Calculated properties

1. VReS4 (space group P-6m2): PBE+D3(BJ) near-Fermi-level density of states (DOS, window half-width ≈ 0.2 eV) 0.906 states/eV per atom
2. CoNiGeSi (space group Pm): LAK near-Fermi-level density of states (DOS, window half-width ≈ 0.2 eV) 0.334 states/eV per atom